Calculated properties

We ran DFT-PBEsol on In₃Al₃P₅As (P3m1, no. 156) (remark: without LO-TO splitting) and found that its highest-frequency Γ mode without LO–TO splitting is 439 cm⁻¹.
We ran PET-OMat-S+D3(BJ) (machine-learned potential) on SO2Cl2 (Fdd2) (at 6 GPa) (remark: without LO-TO splitting) and found that its highest-frequency Γ mode without LO–TO splitting is 1351 cm⁻¹.
When LiSc₂TaO₆ (R3, no. 146) ((0001)-plane biaxial strain: +2.25%) is calculated with DFT-r2SCAN (remark: without LO-TO splitting), the highest-frequency Γ mode without LO–TO splitting is 730 cm⁻¹.
When YZnPO (R-3m) is calculated with DFT-PBEsol (remark: without LO-TO splitting), the highest-frequency Γ mode without LO–TO splitting is 459 cm⁻¹.